DFT results

HSE12 run on bismuth monotelluride [P6_3/mmc] (remark: doubtful: it includes the strain energy of another functional's geometry) finished: relative energy (rocksalt phase = 0) = 210.2 meV/atom